Computed values

- ZrWN2 [P-6]: r²SCAN theoretical density 10.69 g/cm³, average nearest-neighbor distance 2.102 Å, unit-cell parameter a 5.273 Å, cell parameter along the c axis 5.863 Å, average bond length from Zr to its 3 closest atoms 2.195 Å
- GeC3Si12 [R3]: PET-MAD-S 1.6 (machine-learned potential) G_VRH 70.16 GPa, VRH-averaged elastic modulus E 174.8 GPa, maximum phonon frequency at Γ (simulation cell) 775.4 cm-1, enthalpy of mixing ΔH_mix from the R-3 end members GeSi3 and CSi3 58.66 meV atom⁻¹, Hill-averaged Poisson ratio 0.246, polycrystalline longitudinal sound velocity 8.128 km/s